Calculated properties

Compound	Space group	Theory	Energy of formation [eV/atom]
hafnium vanadium telluride HfV₂Te₄	Cm	MACE-MPA-0 (machine-learned potential)	-0.49
Re₅Ga intermetallic	Cmmm	PBEsol	0.17